{"compound": "α-cristobalite SiO2(101) with 4.9 OCH3 per nm²", "system": "recoil ejection of CH3 from the surface, kick along the outward normal to the group CH3 as a whole, which has 1 C-O bond to the surface and whose C lies 1.02 Å below the highest atom, 1.63 nm² cell at 0 K", "method": "DFT-r2SCAN", "carbon–oxygen bond length to the surface before the kick [Å]": 1.43, "mean C-H bond length within the group (before the kick) [Å]": 1.09, "total Bader charge of the group before recoil [e]": 0.60, "Bader charge on the kicked C atom before the kick [e]": 0.38, "average QTAIM charge of the O atoms directly bonded to it before the impulse [e]": -1.39}